DFT results

Cu$_{2}$CdSiTe$_{4}$ (Pc, #7) by DFT-r2SCAN → computed min. direct gap 0.78 eV